We ran transition-state theory on r2SCAN+rVV10 on Co/Os(0001) (single adatom, B step, triangular microfacet) (remark: this method missed its lab check on barriers) and found that its jump rate per path parallel to the step at its foot, 25 °C is 1200 s⁻¹, its jump rate per path parallel to the step at its foot, 100 °C is 88000 s⁻¹, its jump rate per path parallel to the step at its foot, 250 °C is 1.2e+07 s⁻¹ and its jump rate per path parallel to the step at its foot, 400 °C is 1.8e+08 s⁻¹.
When an added fluorine atom in amorphous Mo2C (in one cell, at the most stable site, with nearby atoms Mo 2.12, Mo 2.13, Mo 2.17, Mo 2.30 Å away, without zero-point energy) is calculated with RPBE on rescaled r2SCAN geometries (remark: not checked against measurements; a site's energy may be too low, if the glass itself settled; a most stable site has a host atom moved to another place, and a lower one may have been missed; a learned potential made the glass), the solution energy per atom at the most stable site relative to F2 gas is -0.91 eV.
When a Cl atom (bonded to Zr; accepting an H bond from O; one of 4 alike) of intact adsorbed ZrCl4 on OH-terminated MgO(111) with a bridging OH density of 13.1 nm⁻² (coverage 1.09 per nm²) is calculated with r2SCAN ΔSCF on r2SCAN+rVV10 geometries (remark: its lab check passed, but had no case like this), the Cl 2p3/2 core-level binding energy (CLBE, from the surface's pre-adsorption vacuum level, aligned to one measured peak) is 200.65 eV.
When the etch step (*Si)(*SiH)2Si• + CF4(g) → (*Si)(*SiH)2SiF + CF3(g) (the dangling bond taking F from CF4) on slab of Si(110) whose top-layer atoms are each capped with one H (1.25 nm² cell) is calculated with r2SCAN+rVV10 (remark: not checked against measurements), the adsorption energy E_ads before reaction (negative = exothermic) is -0.14 eV, the ΔE (separated reactants → separated products) is -0.29 eV, the reaction energy before product desorption (relative to isolated reactants) is -0.47 eV and the desorption energy E_des of the volatile product is 0.19 eV.
We ran RPBE on r2SCAN geometries on molybdenum interstitial migration in NbB2 (#191) (remark: not checked against measurements) and found that its migration barrier within the (001) plane is 2.21 eV, its barrier to long-range 3D migration is 2.33 eV, its transition-state solution energy of Mo, highest saddle, vs. elemental bulk Mo is 11.52 eV, its energy of the true interstitial relative to the lowest-energy configuration, in which it occupies a host site is 1.62 eV and its Em for the direct interstitial mechanism, solute never residing on a host site is 0.60 eV.
We ran DFT-HSE06 on scandium on the hafnium site in ordered Hf0.5Zr0.5O2 (#7) (polar orthorhombic phase, Hf and Zr in alternate (001) planes, charge 0, spin 1/2, about C1 symmetry, nucleus: O with 1 Hf at 2.02 Å, 1 Zr at 2.12 Å and 1 Sc at 2.16 Å, 2.69 Å from the atom with the most spin) (remark: a lower, rearranged state exists) and found that its smallest-magnitude principal value of the ¹⁷O hyperfine tensor is 0.83 MHz, its oxygen-17 hyperfine interaction tensor eigenvalue with the middle absolute value is 1.06 MHz, its ¹⁷O principal hyperfine coupling constant (largest in magnitude) is -20.6 MHz and its core-polarization contribution to the ¹⁷O isotropic hyperfine coupling constant is 5.90 MHz.
When the surface reaction between Al(CH3)3* and MoF6* giving Al(CH3)3F* and MoF5* on molybdenum (111) is calculated with harmonic transition-state theory on optB88-vdW//rev-vdW-DF2 (remark: the same calculation in rev-vdW-DF2 missed its lab check on barriers; the path may rise further; only an estimate, as no saddle converged; further bonds break past the saddle), the lg(k_rev/s⁻¹) at 300 °C, site-normalised, unit coverages is 0.5.
We ran DFT-HSE06 on a vacancy on an As site with F incorporated, near the interface of Al2O3 on In0.5Ga0.5As(001) with As termination (1.1 Å into the In0.5Ga0.5As from interface 1, the upper As-terminated (001) face of In0.5Ga0.5As against Al2O3) (remark: one site in one model; not checked against measurements) and found that its binding energy with respect to atomic F (positive = exothermic binding), q = +2 → +2 is 5.95 eV, its binding energy with respect to atomic F (positive = exothermic binding), q = +1 → +1 is 5.02 eV, its binding energy with respect to atomic F (positive = exothermic binding), q = 0 → 0 is 5.67 eV, its binding energy of F in the p-type limit (EF at the In0.5Ga0.5As VBM, free-atom reference, positive if bound) is 5.41 eV, its binding energy relative to an isolated F atom with the Fermi level at midgap of In0.5Ga0.5As (positive = bound) is 5.49 eV and its F binding energy Eb (free-atom reference, positive if bound, EF at the In0.5Ga0.5As CBM) is 5.25 eV.
When the oxidation of the Si–Sn linkage in the SiGeSn model compound Si(OH)3–SnH3 with AcOOH in H2O (3 further explicit waters, etchant at 1 mol/L, a second alternative to the lowest path found, multistep oxidation) is calculated with LC-ωPBE-D3(BJ)/SMD//B3LYP-D4 (remark: this method missed its lab check), the Gibbs energy of activation at 25 °C taken as the largest increase from the reactants or any preceding minimum is 77.1 kJ/mol.
We ran TASK on N_O near the a-Al2O3/a-InGa3Zn2O8 interface (6.3 Å into the amorphous InGa3Zn2O8 from interface 1, at a site bonded to 1 Ga + 2 In + 1 Zn) (remark: one site in one model; a metastable level in HSE06; the same calculation in HSE06 missed its lab check) and found that its thermodynamic charge-state transition energy (0/-1) measured from the valence band top of amorphous InGa3Zn2O8 is 1.31 eV.
When F⁻-induced Ge-Ge bond breaking in GeH2(GeH3)-GeH3 (a germanium cluster model) in water (no further explicit waters, etchant at 1 mol/L, direct path with no adduct) is calculated with LC-ωPBE-D3(BJ)/SMD//B3LYP-D4 (remark: this method missed its lab check; with so few waters the separated reactants lie too high, so the etchant seems too reactive), the G_rel of the reactant complex (RC) at 25 °C, with the infinitely separated reactants set to zero is 18.0 kJ/mol and the relative free energy of the product complex (PC) at 25 °C, with the sum of the isolated reactants set to zero is 81.3 kJ/mol.
When boron on the carbon site complexed with chlorine on the carbon site in 4H-SiC (4H polytype, charge -1, spin 1/2, on the hexagonal site of C and the quasi-cubic site of C, about C1 symmetry, nucleus: C with 4 Si at 1.84 to 1.90 Å, 1.84 Å from the atom with the most spin) is calculated with PBEsol on HSE06 geometries, the isotropic HFCC for ¹³C is 36.7 MHz, the b(¹³C) (where A∥ = a + 2b) is 2.00 MHz and the integrated spin magnetization in the atom's Voronoi volume is 0.034 electrons.